DFT results

Within LDA, a neutral Mn interstitial in Mn2SnS6 in C2/m (27-atom cell) is found to have a net spin magnetic moment per cell of 21 Bohr magnetons and a largest local magnetic moment (spin contribution) of 3.914 Bohr magnetons.
The neutral H vacancy (V_{H}) (site 3 of 3) in LiH3NI in P21 (24 atoms/cell) was studied in HSE06+D3(BJ) (remark: doubtful), where its computed widest gap in the density of states around EF equals 2.547 eV.
HgIn4As4Se in R3m was studied in r²SCAN, where its lattice constant a equals 4.327 Å and its lattice constant c equals 53.14 Å.
Within DD-RSH-CAM, the neutral Rb vacancy (V_{Rb}) (site 3 of 3) in FrRb3Te2 in P-4m2 (24 atoms/cell) is found to have a computed widest gap in the density of states around EF of 2.202 eV, a net spin magnetic moment per cell of 1 Bohr magnetons and a largest local magnetic moment (spin contribution) of 0.158 Bohr magnetons.